Relaxed structures from a DFT study of Sc on Ti's site in TiO2 (P42/mnm)

They can include metastable forms, forms that only their symmetry keeps from distorting, and reference structures, such as a clean host or a free molecule. Many lattices were held, and may come from another functional. Learned potentials proposed many of the starting structures, and made any amorphous part.

A supercell with the defect (96 O, 1 Sc and 47 Ti atoms, charge -1), relaxed in r2SCAN:
144
Lattice="0 9.1924 8.8595 9.1924 0 -8.8595 0 9.1924 -8.8595" pbc="T T T"
O 7.783 7.783 -14.755
O 8.298 5.499 -13.29
O 5.498 8.298 -13.29
O 8.288 10.096 -13.254
Ti 9.185 4.587 -11.813
O 7.791 7.791 -11.804
Ti 4.586 9.181 -11.812
O 5.991 10.593 -11.807
O 7.791 12.394 -11.807
O 8.291 5.491 -10.331
Ti 6.891 6.895 -10.337
O 5.49 8.292 -10.331
O 3.7 10.093 -10.342
O 8.29 10.094 -10.326
Ti 6.893 11.494 -10.341
O 5.496 12.888 -10.339
O 8.292 14.684 -10.342
O 7.808 3.178 -8.859
Ti 4.595 4.596 -8.859
O 5.994 5.995 -8.86
O 3.177 7.809 -8.859
O 7.791 7.792 -8.859
Ti 4.598 9.204 -8.858
O 5.989 10.594 -8.86
O 7.791 12.396 -8.86
Ti 4.597 13.788 -8.859
Ti 9.186 13.784 -8.856
Ti 6.913 2.274 -7.379
O 5.494 3.697 -7.384
O 3.698 5.494 -7.384
O 8.291 5.492 -7.388
Ti 2.277 6.913 -7.373
Ti 6.887 6.897 -7.382
O 5.49 8.292 -7.388
O 3.699 10.093 -7.378
O 8.29 10.094 -7.393
Ti 2.297 11.503 -7.384
Ti 6.892 11.493 -7.38
O 5.496 12.888 -7.38
O 8.292 14.685 -7.377
Ti 6.884 16.082 -7.386
O 8.262 0.929 -7.259
O 0.93 8.262 -7.259
O 5.974 1.411 -5.891
O 3.198 3.198 -5.91
O 7.781 3.217 -5.891
Ti 4.598 4.597 -5.926
Ti 9.175 4.587 -5.903
O 1.411 5.975 -5.89
O 5.994 5.994 -5.91
O 3.217 7.781 -5.89
O 7.79 7.791 -5.916
Ti 0.001 9.192 -5.881
Ti 4.581 9.186 -5.905
O 1.408 10.601 -5.895
O 5.99 10.594 -5.913
O 3.204 12.396 -5.893
O 7.791 12.394 -5.912
Ti 4.595 13.789 -5.899
O 5.988 15.181 -5.893
O 8.288 10.097 -4.465
Ti 2.301 2.302 -4.424
Ti 6.887 2.305 -4.418
O 5.494 3.698 -4.43
O 3.698 5.494 -4.43
O 8.298 5.499 -4.429
Ti 2.308 6.886 -4.413
Ti 6.895 6.898 -4.426
O 0.904 8.288 -4.394
O 5.499 8.299 -4.429
O 3.693 10.087 -4.43
Ti 2.298 11.493 -4.431
Ti 6.882 11.503 -4.442
O 0.894 12.886 -4.43
O 5.493 12.891 -4.429
O 3.697 14.687 -4.429
Ti 6.894 16.086 -4.434
O 3.204 3.204 -2.967
Ti 4.599 4.598 -2.961
O 5.989 5.989 -2.967
O 7.784 7.784 -2.964
Ti 4.61 9.203 -2.955
Ti 9.191 9.201 -2.977
O 5.975 10.604 -2.969
O 7.781 12.411 -2.969
Ti 0.014 13.799 -2.951
O 1.41 15.168 -2.969
O 3.217 16.974 -2.969
O 1.401 5.991 -2.947
O 3.202 7.791 -2.947
Ti 0 9.192 -2.947
O 1.401 10.594 -2.944
O 3.198 12.391 -2.949
Ti 4.591 13.794 -2.933
O 5.994 15.186 -2.95
O 8.262 10.123 -1.6
O 0.929 17.456 -1.601
Ti 2.305 2.308 -1.47
O 0.9 3.7 -1.482
O 3.696 5.496 -1.48
Ti 2.304 6.893 -1.475
Ti 6.89 6.887 -1.474
O 0.902 8.29 -1.466
O 5.493 8.292 -1.482
O 3.702 10.093 -1.471
Ti 2.3 11.49 -1.475
Ti 6.913 11.478 -1.483
O 0.901 12.894 -1.471
O 5.494 12.891 -1.476
O 3.697 14.688 -1.476
Ti 2.276 16.112 -1.476
Sc -0.001 0 0
O 1.457 1.456 0
O 3.214 3.216 0
Ti 0.002 4.606 0.001
O 1.401 5.988 0
O 5.977 5.977 0
O 7.736 7.735 0
O 3.204 7.791 0
Ti -0.001 9.191 0
Ti 4.592 9.187 -0.001
O 1.4 10.593 0
O 6.015 10.576 -0.001
O 3.197 12.389 0
O 1.383 15.208 0
O 0.899 3.7 1.482
O 3.696 5.496 1.48
Ti 2.3 6.89 1.485
O 0.902 8.29 1.467
O 5.492 8.292 1.482
O 3.701 10.093 1.471
Ti 2.299 11.491 1.479
O 0.901 12.894 1.472
O 1.401 5.991 2.947
O 3.201 7.791 2.947
Ti 0.001 9.194 2.948
O 1.401 10.594 2.944
Ti 4.604 9.203 2.956
Ti 0.009 13.8 2.955
Ti 2.301 6.889 4.422
O 0.904 8.289 4.394
O 3.694 10.087 4.43
O 0.894 12.886 4.431
O 1.409 10.602 5.895
